Calculated properties

amorphous Sn68Zr18In14 oxide was studied in r²SCAN (remark: a learned potential made the glass), where its ε<sub>s</sub> equals 16.042.

Within r2SCAN+rVV10, amorphous Al60Si22Ti18 oxide (remark: a learned potential made the glass) is found to have a mean Born effective charge of aluminum of 2.89 e, a mean Born effective charge of oxygen of -1.88 e, a mean Born effective charge of silicon of 3.32 e and a mean Born effective charge of titanium of 4.20 e.

Within r2SCAN+rVV10, amorphous germanium-arsenic-selenium-sulfur (24 at.% Ge, 30 at.% As, 20 at.% Se and 26 at.% S) (remark: a learned potential made the glass; its conductivities tend to be high) is found to have a minimum thermal conductivity at 300 K (Cahill-Pohl model) of 0.34 W/m·K, a high-temperature minimum thermal conductivity (Cahill model) of 0.35 W/m·K, a longitudinal sound velocity v<sub>l</sub> of 2.66 km s⁻¹ and a shear wave velocity of 1.49 km s⁻¹.

Within r2SCAN+rVV10, amorphous B49H30N21 at 2.651 g/cm³ (remark: a learned potential made the glass; the glass is under strong stress) is found to have a harmonic specific heat at 500 K of 1.64 J/(g K) and a harmonic specific heat at 600 K of 1.87 J/(g K).

a-Zn<sub>19.5</sub>In<sub>14</sub>Mg<sub>13</sub>O<sub>53.5</sub> was studied in r2SCAN with HSE06's shift (remark: a learned potential made the glass), where its RI at 633 nm equals 2.006.

Within r2SCAN+rVV10, amorphous Sb33Ag11S39Te17 (remark: a learned potential made the glass) is found to have a harmonic specific heat at 100 K of 0.204 J/(g K), a harmonic specific heat at 150 K of 0.240 J/(g K), a harmonic specific heat at 200 K of 0.258 J/(g K), a harmonic specific heat at 250 K of 0.268 J/(g K), a harmonic specific heat at 300 K of 0.274 J/(g K) and a harmonic specific heat at 400 K of 0.281 J/(g K).

Within r2SCAN+rVV10, amorphous Sn43In31Ga14Zn12 oxide (remark: a learned potential made the glass) is found to have a ρ of 6.462 g/cm³, a modulus of elasticity of 121.751 GPa, an average number of nearest neighbors per cation of 5.502, an average bond length of 2.070 angstrom and an energy of formation ΔE<sub>f</sub> of -1.790 eV per atom.

O-site F in a-Zr<sub>2</sub>Al<sub>2</sub>O<sub>7</sub> (average over sites) was studied in HSE (remark: this method failed its lab check; a learned potential made the glass; only 1 of 6 sites gave a value), where its U_eff (q = 0) equals 0.78 eV.

Within r2SCAN+rVV10, a-IZO (Zn:In = 76:24) (remark: a learned potential made the glass) is found to have a ρ of 6.05 g/cm³.

amorphous Ge40Si8Se52 was studied in r2SCAN+rVV10 (remark: a learned potential made the glass), where its ρ equals 4.508 g/cm³, its modulus of elasticity equals 29.149 GPa, its mean coordination number (MCN) equals 2.940, its average bond length equals 2.457 angstrom and its energy of formation ΔE<sub>f</sub> equals -0.170 eV per atom.

Within r2SCAN+rVV10, amorphous Si47Hf32Y21 oxide (remark: a learned potential made the glass) is found to have a mean Born effective charge of hafnium of 4.64 e, a mean Born effective charge of oxygen of -2.04 e, a mean Born effective charge of silicon of 3.37 e and a mean Born effective charge of yttrium of 3.76 e.

Hf-site C in a-HfO<sub>2</sub> was studied in HSE (remark: this method missed its lab check; a learned potential made the glass), where its σ[ε<sub>vert</sub>(-1→0) − E<sub>VBM</sub>] over sites equals 0.87 eV and its σ[ε<sub>vert</sub>(-2→-1) − E<sub>VBM</sub>] over sites equals 0.56 eV.

a-Si<sub>21.7</sub>La<sub>11.4</sub>Al<sub>2.5</sub>O<sub>64.3</sub> was studied in a learned potential, where its ρ equals 3.711 g/cm³, its number density equals 67.875 atoms/nm³ and its coordination number averaged over all cations equals 5.000.

Within r2SCAN+rVV10, amorphous Zr47Ti31Hf11Mg11 oxide (remark: a learned potential made the glass; this method failed its lab check; its conductivities tend to be low) is found to have a k<sub>AF</sub> (T = 600 K) of 1.26 W/m·K.

Within r2SCAN+rVV10, a-IGTO (Sn:In:Ga = 44:29:27) (remark: a learned potential made the glass) is found to have a ρ of 6.400 g/cm³, a modulus of elasticity of 124.844 GPa, an average number of nearest neighbors per cation of 5.518, an average bond length of 2.056 angstrom and an energy of formation ΔE<sub>f</sub> of -1.824 eV per atom.

Within r2SCAN+rVV10, amorphous gallium-selenium (13 at.% Ga and 87 at.% Se) (remark: a learned potential made the glass; this method failed its lab check; its conductivities tend to be low) is found to have a k<sub>AF</sub> (T = 600 K) of 0.147 W/m·K.